Calculated properties

* Cu1 Mn1 O5 S1 (#15): DFT-r2SCAN ρ 4.16 g/cm3, decomposition energy (negative if stable) 85 meV atom⁻¹, cohesive energy per atom 4.44 eV/atom, N(EF) 0.09 per eV per atom
* Cr1 Cs1 F6 Mn1 (#74): r²SCAN+U ρ 4.01 g/cm3, decomposition energy (negative if stable) -25 meV atom⁻¹; vs lab value: Cr1 Cs1 F6 Mn1 (cubic, Fd-3m): density = 4.086 g/cm³ (X-ray density)
* Cs1 F4 Mn1 (#148): DFT-PBE ρ 3.53 g/cm3, decomposition energy (negative if stable) 44 meV atom⁻¹, cohesive energy per atom 4.15 eV/atom
* Pd2CuIn (Pmmn): DFT-r2SCAN ρ 10.65 g/cm3, cohesive energy per atom 4.05 eV/atom, N(EF) 0.29 per eV per atom
* Nb1 Si1 Ti1 (#62): DFT-r2SCAN ρ 5.91 g/cm3, decomposition energy (negative if stable) 23 meV atom⁻¹, cohesive energy per atom 5.96 eV/atom, N(EF) 0.67 per eV per atom
* MnNbCl6 (P2/m): r²SCAN+U+rVV10 ρ 3.06 g/cm3, decomposition energy (negative if stable) 46 meV atom⁻¹
* Ni(OH)3·H2O (#7): r²SCAN+U+rVV10 ρ 3.29 g/cm3, decomposition energy (negative if stable) 58 meV atom⁻¹
* Au4 Hf6 Pd3 Sn7 (#146): DFT-r2SCAN ρ 11.04 g/cm3, decomposition energy (negative if stable) 1 meV atom⁻¹, cohesive energy per atom 4.93 eV/atom